Crystal	Symmetry	System	Method	Remark	Calculated VBM–CBM gap [eV]	measured
GeSi<sub>3</sub>C<sub>4</sub>	No. 38	keeping the SnSi<sub>3</sub>C<sub>4</sub> lattice	revPBE+D3(BJ)	-	1.44	-
ZB indium monophosphide	-	-	GW (G₀W₀@LDA)	-	1.16	band gap = 1.3 eV (300 K)
LuAuGe	No. 186	[11-20] axis strained uniaxially by +1.5%	revPBE	-	0.00	-
Mo<sub>2</sub>SeTe<sub>3</sub>	No. 156	under biaxial strain of +1.5% in the (0001) plane	GW (G₀W₀@PBE)	doubtful: the gap is so narrow that the bands may be crossed or inverted	0.12	-
Sn<sub>2</sub>SeTe	No. 166	keeping the Pb<sub>2</sub>SeTe lattice	mBJ	-	0.34	-
Sn<sub>3</sub>Si<sub>7</sub>	No. 160	+3% strain along [11-20], no Poisson relaxation	DFT (PBEsol)	-	0.00	-
Ti2Cl3Br3	-	sheet	HSE06 hybrid DFT	-	2.64	-
hafnium(IV) silicate (HfSiO<sub>4</sub>)	No. 65	under biaxial strain of -2% in the (001) plane	GW (G₀W₀@PBE)	-	3.92	unstrained HfSiO4 (amorphous): band gap = 6.0 eV